Crystal  Space group  System  Method  Remark  net magnetic moment of the simulation cell (spin only) [μ_B]  Maximum site-projected spin moment [μ_B]
BaRh4SO7  Cm  close pair  OFR2  doubtful  0.300  0.076
Sn3GeSi8  P3m1  neutral Sn vacancy (next to 3 Ge and 1 Sn), 48-atom cell  GGA-PBEsol  doubtful  0.370  0.017
PdPt3S4  P42/m  P substituting for S, 1 in 16  r²SCAN+rVV10  doubtful: the moment doesn't fit the electron count, so bands are partly filled on this k-mesh  0.542  0.093
Cs2Sr2AsSb  P4mm  Cs_Sr⁰ defect, 24-atom cell  HISS  -  1  0.355
Mo2RhCo5  Amm2  Ta_Mo defect (site 1 of 2), 1 in 8  r2SCAN meta-GGA  -  14.85  1.072
ThTlTe2Cl  P-1  Se_Cl defect, 1 in 6  HSE06 hybrid DFT  doubtful  0.500  0.193
LiTlPb2O6  R3  Sc_Pb defect (site 2 of 2), 1 in 8  GGA-PBEsol  -  1  0.119
AuO  P21/c  N_O defect, 1 in 16  r2SCAN meta-GGA  -  1  0.619
dreyerite (BiVO4)  -  Ru_Bi defect, 1 in 6  r2SCAN meta-GGA  -  5  3.695
MoSSe  -  P substituting for Se in a sheet, 1 in 12  r²SCAN+D3(BJ)-ATM  -  1  0.251
Na2MnSiSe4  P-4  V_Na⁰ defect (site 1 of 3), 32-atom cell  GGA-PBEsol  -  1  4.174
Rb2BaO2  C2/m  Y_Ba defect, 1 in 7  HSE06 hybrid DFT  doubtful  0.000  0.000
TiAl2Cl8  C2/c  neutral Ti vacancy, 44-atom cell  vdW-DF2  -  4  1.524
KMg2Cd2As3  R-3m  neutral As vacancy (4-fold site), 32-atom cell  AM05  doubtful  0.490  0.031
SrSeO3  Pnma  Sb substituting for Se, 25% Sb  WC  doubtful  0.200  0.059
TiMo2Se2Te4  P3m1  Br_Te defect (site 2 of 4), 1 in 16  SCAN+rVV10  -  1  0.190